Computed values

Crystal & Symmetry & Functional & Direct absorption edge (α = 1 μm⁻¹) [eV] & Computed energy difference ΔE (absorption onset minus band gap) [eV] & Direct absorption edge (α = 10 μm⁻¹) [eV] & Absorption coefficient at 589 nm from direct transitions [per μm] & Theoretical maximum power conversion efficiency of a 0.5 μm thick solar cell from direct absorption [%] \\
\hline
C14H10CuN2O11Sr & P-1 & r2SCAN+rVV10 shifted to the HSE06 gap & 3.53 & 0.16 & 4.38 & 0.00 & 0.4 \\
tetragonal thorium(IV) silicate (ThSiO$_{4}$) & I4$_{1}$/amd, tetragonal & r2SCAN shifted to the HSE06 gap & 7.01 & 0.08 & 7.17 & 0.00 & 0.0 \\